{"formula": "monoclinic Zn2Cd2SeTe3", "sg": "Pm", "case": "neutral cadmium monovacancy (V_Cd) (next to 2 Se and 2 Te), 32-atom cell, μ_i = μ_i(pure element)", "xc": "GGA-PBEsol", "formation energy [eV]": 2.56}
{"formula": "Ta2Pd", "sg": "Fmmm", "case": "neutral Ta vacancy, 27-atom cell", "xc": "HSE", "density of states within about 0.4 eV of the Fermi level [states/eV per atom]": 0.607}
{"formula": "orthorhombic WLa2N4(001) surface", "sg": "Fddd", "case": "d_slab = 9.8 Å", "xc": "BEEF-vdW", "computed band gap [eV]": 1.39}
{"formula": "orthorhombic AlBiO3(100) surface", "sg": "Pnma", "case": "d_slab = 5.4 Å", "xc": "GGA-PBEsol", "computed smallest direct gap [eV]": 2.997}